SiC (space group #156), +2% uniaxial deformation along [1-100] / PET-OMAD-S (machine-learned potential) / strain energy Es: 5.676 meV atom⁻¹ / σ_uniaxial (tensile > 0): 8.275 GPa
ScInN2 (space group R3m), +1.6% biaxial strain in the (0001) plane, other dimensions held / MACE-MPA-0+D3(BJ) (machine-learned potential) / strain energy Es: 7.233 meV atom⁻¹ / average of the two in-plane principal stresses (tension taken as positive): 4.626 GPa
AlB3N4 (space group P-4m2), -0.75% biaxial strain in the (100) plane / MACE-MPA-0 (machine-learned potential) / strain energy Es: 1.765 meV atom⁻¹ / average of the two in-plane principal stresses (tension taken as positive): -5.454 GPa
cubic diamond (C), +2% biaxial strain in (001), no Poisson relaxation / DFT-PBEsol / strain energy Es: 16.01 meV atom⁻¹ / average of the two in-plane principal stresses (tension taken as positive): 22.33 GPa
BeTe (space group F-43m), +2.4% biaxial strain in the (110) plane / DFT-PBEsol / strain energy Es: 9.803 meV atom⁻¹ / average of the two in-plane principal stresses (tension taken as positive): 3.060 GPa
B32 LiGa, -2% isotropic strain within the (001) plane / DFT-PBEsol / strain energy Es: 2.629 meV atom⁻¹ / average of the two in-plane principal stresses (tension taken as positive): -1.597 GPa
InGaN2 (space group R-3m), -3% biaxial strain in the (0001) plane, other dimensions held / PBE+D3 / strain energy Es: 32.78 meV atom⁻¹ / average of the two in-plane principal stresses (tension taken as positive): -16.58 GPa
AlSb (space group F-43m), +0.5% biaxial strain in the (001) plane / PET-OMat-S (machine-learned potential) / strain energy Es: 0.298 meV atom⁻¹ / average of the two in-plane principal stresses (tension taken as positive): 0.344 GPa
γ-ZrH (space group #131), strained +2.25% in shear between [001] and [100] / PET-OMat-S (machine-learned potential) / strain energy Es: 0.974 meV atom⁻¹ / shear stress component: 1.004 GPa
AlBN2 (space group R3m), +1% uniaxial strain along [0001] / DFT-r2SCAN / strain energy Es: 1.641 meV atom⁻¹ / σ_uniaxial (tensile > 0): 6.620 GPa
GaP, -2.25% isotropic strain within the (001) plane / GFN1-xTB (tight binding) / strain energy Es: 8.005 meV atom⁻¹ / average of the two in-plane principal stresses (tension taken as positive): -2.615 GPa
rock-salt SrO (space group Fm-3m), -1% biaxial strain in the (001) plane / PET-OMat-S (machine-learned potential) / strain energy Es: 2.053 meV atom⁻¹ / average of the two in-plane principal stresses (tension taken as positive): -1.914 GPa
Ca3NSb (space group #221), +1.6% uniaxial deformation along [001] / PET-OMAD-S (machine-learned potential) / strain energy Es: 2.093 meV atom⁻¹ / σ_uniaxial (tensile > 0): 1.866 GPa
wurtzite BP (space group #186), +2% biaxial strain in (0001), no Poisson relaxation / DFT-PBE / strain energy Es: 12.65 meV atom⁻¹ / average of the two in-plane principal stresses (tension taken as positive): 8.400 GPa
zinc-blende CdS (space group F-43m), +2% biaxial strain in the (111) plane / revPBE+D3(BJ) / strain energy Es: 5.185 meV atom⁻¹ / average of the two in-plane principal stresses (tension taken as positive): 1.782 GPa
SiGe (space group P-3m1), +2.4% uniaxial strain along [0001] / DFT-r2SCAN / strain energy Es: 7.113 meV atom⁻¹ / σ_uniaxial (tensile > 0): 4.465 GPa